## NbNiTe5 in P21/m, Ni-site Co, substituted fraction x = 1/4
SevenNet-0 (machine-learned potential) results
remark: doubtful: it includes the strain energy of another functional's geometry
substitution energy: 0.00 eV

## LaScVAsO8 in I-4m2
PBEsol results
theoretical band gap Eg: 3.17 eV

## LiInI4O12, I-site Ti (site 2 of 2) in a sheet, substituted fraction x = 1/8
HSE06 results
remark: doubtful
IP: 7.73 eV

## Ca2CdI6 in C2/m
rVV10 results
hole effective mass (harmonic mean over directions): 0.576 m₀
G_Hill: 8.30 GPa
VRH Young's modulus: 21.46 GPa
Poisson's ratio (Hill): 0.293

## Y3PTe2, (10-10) film, approximately 11 Å thick, indexed in the ordered unit cell, with Se on the outermost Te sites
HISS results
WF: 3.35 eV

## ordered Hf0.2Zr0.8C in C2/m, neutral vacant Zr site (site 2 of 2), 30-atom simulation cell, with respect to the elemental phases
r²SCAN results
E_form: 9.82 eV

## Ti2GaN in P63/mmc, Ti-site W, substituted fraction x = 1/16
SG4 results
remark: doubtful: it includes the strain energy of another functional's geometry
substitution energy: 2.20 eV

## LaYFe2CGe2 in Cm, (010) surface, 10.0 Å film
r²SCAN results
remark: doubtful
surface energy per unit area: 1.61 J m-2

## MgTi2Rh3 in P4/mmm, neutral antisite Rh on the Ti sublattice, 24-atom simulation cell, with respect to the elemental phases
HSE06 results
remark: doubtful: it includes the strain energy of another functional's geometry
E_form: 1.52 eV

## TaPd3, (10-10) film, t_film ≈ 14 Å, surface ∥ parent {10-10}_hex, Ni replacing the outermost Pd
r²SCAN results
theoretical band gap Eg: 0.00 eV

## Mg3ZnO4 in Cm
HISS results
theoretical minimum direct band gap: 5.277 eV

## HfTiTaPd(110) in P4mm, slab thickness = 6.8 Å
PBEsol results
D(E) averaged from about 0.2 eV below to about 0.2 eV above EF: 1.457 states/eV per atom